According to PBE+D3(BJ), a sheet of gamma-InSe (R3m) (2 layers) has a valence band maximum below the vacuum level of 5.64 eV.
According to HSE06@PBE, wolframite indium tantalate(001) (10.3 Å thick layer) has an E_vac − E_CBM of 3.52 eV.
At the rev-vdW-DF2 level, a P atom occupying a C lattice site (PC) in Si2CGe (R3m, #160) (on 1 of 7 sublattice sites) shows a density of states within about 0.4 eV of the Fermi energy of 0.186 states/eV per atom.
At the PET-OMat-S (machine-learned potential) level, a neutral vacant N site (VN) (site 2 of 3) in hafnium titanium niobium nitride (HfTiNbN3) (Imm2, #44) (30-atom supercell, referenced to the pure elements) shows a formation energy E_f of 2.75 eV.
According to PBE, a (11-20) slab of calcium magnesium silicide (~9 Å thick, indexed on the ordered crystal's axes, outermost Mg replaced by Cd) has a work function of 3.98 eV.
According to r²SCAN, AlB2P3(11-20) (P3m1, #156) (3.4 Å thick layer) has a valence band maximum below the vacuum level of 5.86 eV.
According to PBE+SOC, body-centered cubic gold(111) (17.8 Å thick layer) has a density of states within about 0.2 eV of the Fermi energy of 0.318 states/eV per atom.
At the PBEsol level, Mg6SiGe2(001) (Immm, #71) (13.5 Å thick layer) shows an E_vac − E_CBM of 3.59 eV.
According to WC, the (010) surface of SiGe2N4 (P21/m) (6.0 Å film) (remark: doubtful: it includes the strain energy of another functional's geometry) has a surface energy σ of 2.24 J m⁻².
At the PBE level, a neutral H interstitial defect (H_i) in magnesium zinc oxide (MgZn5O6) (Cm, #8) (supercell size: 24 atoms) shows a calculated largest energy gap near the Fermi level of 0.913 eV and a calculated energy separation between the highest filled and lowest empty states of 0.000 eV.
At the PBEsol level, a neutral Li vacancy (13-fold site) in Li2Si (R-3m) (24-atom cell) shows a density of states within about 0.4 eV of the Fermi energy of 0.190 states/eV per atom.
At the LDA level, CuPt-ordered In0.5Ga0.5P(11-20) (R3m, #160) (8.0 Å thick layer) shows an E_vac − E_CBM of 4.23 eV.
At the PBEsol level, the (010) surface of Pd7Se2 (P21/c) (5.3 Å film) shows a work function of 4.76 eV.
At the PBE level, a neutral Si vacancy in stishovite (SiO2) (P42/mnm) (24-atom cell) shows an average outward displacement of the defect's nearest neighbors of 0.117 angstrom and a maximum displacement of a host atom from its unrelaxed position of 0.147 angstrom.
According to PBE, the (11-20) surface of HfTaSi2 (R-3m) (5.5 Å film) has a work function of 4.44 eV.
At the r²SCAN level, Cd2MgSeTe2 (P3m1, #156) shows a length of lattice vector a of 4.517 angstrom and a unit-cell edge length c of 11.00 angstrom.